Task: estimate the DFT-HSE06 result for MgHg3Se2Te2 [Cmm2].
Answer: me* 0.06 m_e

Q: What does SevenNet-l3i5+D3(BJ) (machine-learned potential) give for rhombohedral CaSb2S4 [R-3m]?
A: The second-order elastic constant C44 is 31.46 GPa and the νH is 0.284.